Calculated properties

rev-vdW-DF2 gives substitutional Ag replacing one N atom at a depth of 4.3 Å beneath the TiN(100) surface a z(Ag) − z(top atoms of clean surface) of -4.17 Å, a deviation of the silver atom from the regular lattice position of 0.13 Å, a shortest d(Ag–Ti) of 2.35 Å, an Ag Bader charge of -0.77 e and a largest atomic displacement in the host lattice of 0.43 Å.

rev-vdW-DF2 gives a single Ag impurity on a subsurface Ni site 5.2 Å deep in ferromagnetic Ni(100) a z(Ag) − z(top atoms of clean surface) of -5.14 Å, a deviation of the silver atom from the regular lattice position of 0.05 Å, a shortest d(Ag–Ni) of 2.52 Å, an Ag Bader charge of -0.16 e, a slab magnetic moment change of -0.9 Bohr magnetons and a largest atomic displacement in the host lattice of 0.13 Å.

rev-vdW-DF2 predicts that silver replacing one host atom in the outermost plane of the molybdenum (100) surface has a z(Ag) − z(top atoms of clean surface) of 0.31 Å, a deviation of the silver atom from the regular lattice position of 0.38 Å, a shortest d(Ag–Mo) of 2.85 Å, an Ag Bader charge of -0.42 e and a largest atomic displacement in the host lattice of 0.24 Å.